Simulation summary

Task: estimate the rev-vdW-DF2 result for the reaction Ir(CO)2* → Ir(CO)* + CO* on Si-terminated IrSi(011) (axes b < a < c) precovered with 15.3 Si per nm² (in-plane cell area 1.57 nm²) (remark: this method puts whole depositions too far uphill; the surface itself rearranges; the layer rearranges into a lower form than its reference; an adsorbed state may be short-lived; the layer is metastable).
Answer: reaction energy with each species adsorbed separately 0.21 eV

Q: What does RPBE//rev-vdW-DF2 give for the reaction SiH2CH3* → CH3* + SiH2* on Ni/Si-terminated NiSi(010) (axes b < a < c) (remark: not checked against measurements; a bond is so stretched that an adsorbate may be little more than its pieces)?
A: The reaction energy with each species adsorbed separately is -0.36 eV.

Q: What does r2SCAN+rVV10//rev-vdW-DF2 give for the dissociation of adsorbed CH$_3$NCH$_2$ into adsorbed CH$_3$NCH and H on the Al/Ru-terminated RuAl(110) surface (remark: not checked against measurements; the slab's lower magnetic state isn't used)?
A: The reaction energy with each species adsorbed separately is -0.67 eV.

Task: estimate the r2SCAN+rVV10 result for the etch step F2(g) → 2 F (near the surface, with no covalent bond to it), with none of the surface's bonds parted, where those two aren't free atoms, but lie 2.0 Å apart as the molecule's anion (the first reaction of F2 near the C-C back bond of (*C)2(*CH)CH) on diamond(100)-(2×1), with one H on each dimer atom (1.01 nm² cell) (remark: not checked against measurements; the gas has taken charge in one state, which semilocal DFT tends to put too low).
Answer: E(product) − E(separated reactants) -0.59 eV

Task: estimate the r2SCAN on r2SCAN+rVV10 geometries result for the reaction Nb-O + H2S → Nb-SH + H-O of one molecule with one Nb-O bond in Nb$_2$O$_5$ with an amorphous structure (attack on Nb bonded to 7 O, cleaving one typical 1.94 Å bond to O that bridges 2 Nb at 166°) (remark: the same calculation in r2SCAN+rVV10 missed its lab check on reaction energies; a learned potential made the glass; other bonds change too; the search is unsure in glasses with a metal; the attacked bond doesn't fully break).
Answer: overall reaction energy from the free gas molecule and guest-free glass to the product (negative if downhill) 0.72 eV

Q: What does RPBE//rev-vdW-DF2 give for the reaction N2H4* → 2 NH2* on Mo(321) precovered with 6.3 Br per nm² (1.11 nm² cell) (remark: not checked against measurements)?
A: The reaction energy with each species adsorbed separately is -2.76 eV.

Q: What does r2SCAN+rVV10//rev-vdW-DF2 give for the reaction N2* → 2 N* on Si-terminated tetragonal WSi2(112) precovered with 14.5 Si per nm² (in-plane cell area 1.24 nm²) (remark: not checked against measurements; the surface itself rearranges; the layer rearranges into a lower form than its reference; an adsorbed state may be short-lived; the search may have missed a lower arrangement of the layer)?
A: The reaction energy with each species adsorbed separately is -3.56 eV.

Task: estimate the RPBE//r2SCAN+rVV10 result for the reaction CCTBA → CO* + C11H10Co2O5* (dissociative adsorption) on bare Al(111) (1.10 nm² cell) (remark: not checked against measurements).
Answer: energy of the product relative to the separated reactants 1.50 eV and reaction energy relative to the separated reactants, product at the best site found 1.07 eV

Task: estimate the RPBE//rev-vdW-DF2 result for the dissociation of adsorbed CHNH$_2$ into adsorbed CNH$_2$ and H on the Co/Si-terminated CoSi$_2$(110) surface (remark: not checked against measurements).
Answer: reaction energy with each species adsorbed separately 0.41 eV

Q: What does r2SCAN+rVV10//rev-vdW-DF2 give for the reaction AlH2(hfac)* → AlH2* + hfac* on Al/Cu-terminated θ-CuAl2(101) (hfac: hexafluoroacetylacetonate) (remark: this method puts whole depositions too far uphill; the surface itself rearranges)?
A: The reaction energy with each species adsorbed separately is 0.78 eV.

Task: estimate the RPBE//rev-vdW-DF2 result for the reaction Ni(CH3CH(CH2)NCHCHNCH(CH3)CH3)(iPr-dad)* → Ni(iPr-dad)* + CH3CH(CH2)NCHCHNCH(CH3)CH3* on Al-terminated NiAl(100) (iPr-dad: 1,4-diisopropyl-1,4-diazabutadiene) (remark: this method puts whole depositions too far uphill).
Answer: reaction energy with each species adsorbed separately -1.66 eV

Task: estimate the r2SCAN+rVV10//rev-vdW-DF2 result for dissociation of adsorbed O$_2$ into 2 adsorbed O atoms on Rh(111) at an O precoverage of 9.9 nm⁻² (in-plane cell area 1.01 nm²) (remark: not checked against measurements; the layer rearranges into a higher form than its reference, and a lower one may exist; the search may have missed a lower arrangement of the layer; the slab's lower magnetic state isn't used).
Answer: reaction energy with each species adsorbed separately -2.13 eV